Benchmark for K2SnCl6 (Fm-3m)

Density. Calculations give 3.053 g/cm³ with LDA. Experiment gives 2.7 g/cm³ (cubic I1_1) and 2.71 g/cm³ (cubic).